Computed values

Formula & Space group & Method & Remark & Result \\
\hline
Cs2FeCl6 & #225 & r²SCAN+U+rVV10 & - & calculated band gap 0.00 eV \\
LaNi4Sn2 & I4/mcm & r²SCAN & - & net moment 0.00 μB per atom \\
NiMn2TiO6 & #146 & r²SCAN+U & - & largest atomic moment 4.05 μB; magnetisation 0.68 T; lead of parallel spins over the best other order -17 meV per magnetic atom \\
KBe4AsSe3 & #38 & r²SCAN+rVV10 & - & density 3.34 g/cm³; energy above competing phases 45 meV/atom; cohesive energy 3.85 eV/atom \\
ZrCoNiAl & #216 & r²SCAN & - & net moment 0.50 μB per atom \\
MnTc(BO3)2 & #148 & r²SCAN+U & - & density 4.60 g/cm³ \\
Cs2Al2Sb2O7 & #164 & r²SCAN & - & density 4.41 g/cm³; energy above competing phases -46 meV/atom; cohesive energy 4.90 eV/atom \\
Er3Pd2B14 & #65 & r²SCAN & 4f levels left out & calculated band gap 0.00 eV \\
LuHfBO5 & C2/c & r²SCAN & - & density 8.35 g/cm³; energy above competing phases 179 meV/atom; cohesive energy 7.22 eV/atom \\
Rh3Pb2S2 & #166 & r²SCAN & - & volume 19.1 Å³ per atom \\
LiOsWO6 & #113 & r²SCAN+U & - & calculated band gap 0.48 eV \\
Rb5Tl2In2I9 & #164 & r²SCAN & - & energy of formation -1.23 eV per atom \\
MgFeCo2 & Fm-3m & r²SCAN & - & density 6.75 g/cm³; energy above competing phases 202 meV/atom; cohesive energy 3.87 eV/atom; states at Fermi level 0.84 per eV per atom \\
RbAgTiF7 & #4 & r²SCAN+U & - & density 3.97 g/cm³; energy above competing phases 25 meV/atom \\
SrCoF6 & #166 & PBE+U & - & energy of formation -2.80 eV per atom \\
alpha-rubidium azide & #140 & r²SCAN & - & volume 18.6 Å³ per atom \\